compound  symmetry  functional  remark  excess enthalpy over a mechanical mixture of Cmmm Nb₅Pt and Cmmm Ta₅Pt [meV atom⁻¹]
Ta₂Nb₃Pt  Cmmm  DFT (PBEsol)  doubtful: the cell and its end members may not have kept one structure  14.62